## TaWMo in P3m1, (11-20) surface, 6.8 Å film
PBEsol results
electron work function: 4.8 eV